First-principles data

## Mg3Sc4Hf (P4/mmm, No. 123)
HSE results
remark: doubtful: it includes the strain energy of another functional's geometry
formation energy per atom: 0.0 eV/atom

## Al4HfZr2C6 (R-3m, No. 166)
HSE results
remark: doubtful: it includes the strain energy of another functional's geometry
formation energy per atom: -0.6 eV/atom

## Hf4TiN5 (I4/m)
MS-B86bl results
remark: doubtful: it includes the strain energy of another functional's geometry
formation energy per atom: -1.6 eV/atom

## ZrNbSe3Te (Pm)
GGA-PBEsol results
remark: doubtful: it includes the strain energy of another functional's geometry
formation energy per atom: -0.9 eV/atom

## Sc12SbAsSe10 (C2/m, No. 12)
r²SCAN results
formation energy per atom: -1.7 eV/atom

## Mg3Pd (P63/mmc, No. 194)
SCAN+rVV10 results
remark: doubtful: it includes the strain energy of another functional's geometry
formation energy per atom: -0.5 eV/atom

## Fe4Si3Ge (Im-3m, No. 229)
RPA@r2SCAN results
formation energy per atom: -0.2 eV/atom

## CaNi4Sn6 (I-42m, No. 121)
SOGGA results
remark: doubtful: it includes the strain energy of another functional's geometry
formation energy per atom: -0.4 eV/atom

## SrMgAg5 (I-4m2, No. 119)
MACE-MPA-0 (machine-learned potential) results
formation energy per atom: -0.2 eV/atom

## ScAu3O6 (P-1, No. 2)
MS-PBEl results
remark: doubtful: it includes the strain energy of another functional's geometry
formation energy per atom: -0.9 eV/atom

## Sc5GeSe3S2 (Cm)
r²SCAN results
formation energy per atom: -1.9 eV/atom

## Ba2Pt4InSn (P-3m1, No. 164)
HSE results
remark: doubtful: it includes the strain energy of another functional's geometry
formation energy per atom: -0.8 eV/atom

## NaLi3Au4Br8 (R-3m)
PBEsol+D3 results
remark: doubtful: it relaxed to a cell whose proportions differ from the given one's by over 8%
formation energy per atom: -1.0 eV/atom

## Zr3O (P-31c, No. 163)
MACE-MPA-0 (machine-learned potential) results
formation energy per atom: -1.4 eV/atom

## La2Pt3AgSi4 (P-4m2, No. 115)
HSE results
formation energy per atom: -1.1 eV/atom

## Mg2SeIBr (C2/m, No. 12)
rVV10 results
formation energy per atom: -1.4 eV/atom

## Mg2In4AlZnSn4 (I222, No. 23)
GGA-PBEsol results
formation energy per atom: 0.0 eV/atom

## Ba2LaAu (P4mm, No. 99)
HSE results
remark: doubtful: it includes the strain energy of another functional's geometry
formation energy per atom: -0.3 eV/atom

## Si2CSn (P2/m, No. 10)
MS-B86bl results
formation energy per atom: 0.5 eV/atom

## In5AsSb4 (R-3m)
rev-vdW-DF2 results
remark: doubtful: it includes the strain energy of another functional's geometry
formation energy per atom: 0.0 eV/atom

## MoRu2Ni2 (I4mm)
SevenNet-0 (machine-learned potential) results
formation energy per atom: 0.0 eV/atom

## Y2NiN2 (I4/mmm)
DFT-LDA results
remark: doubtful: it includes the strain energy of another functional's geometry
formation energy per atom: -1.6 eV/atom

## Mo3Cu (Pm-3n)
HSE results
formation energy per atom: 0.3 eV/atom

## HfTa6Mo2 (C2/m, No. 12)
HSE results
remark: doubtful: it includes the strain energy of another functional's geometry
formation energy per atom: -0.1 eV/atom